Calculated properties

[r²SCAN] AgAl3Cu4Pt2 (010) (space group Cm), 6.3 Å film: WF = 4.56 eV